Simulation summary

When a substitutional zinc impurity at the gallium site in monoclinic InGaO<sub>3</sub> (25% Zn-doped) is calculated with PBE (remark: doubtful: a missing or small moment may come from starting with too little spin, or none), the total magnetic moment per cell is 0.000 μ_B and the maximum spin magnetic moment on a single atom is 0.000 μ_B.

When the (010) surface of Bi1 Li2 S4 Sc1 [C2/m] (7.6 Å thick film) is calculated with SCAN, the electron affinity is 3.3 eV.